Computed values

| compound | space group | method | formation enthalpy [eV atom⁻¹] |
|---|---|---|---|
| Co$_2$BaP$_2$ | I4/mmm, tetragonal | PET-OMat-S (machine-learned potential) | -0.85 |
| Zn$_2$SeTe | P$\bar{4}$m2, tetragonal | PET-OMat-S (machine-learned potential) | -0.57 |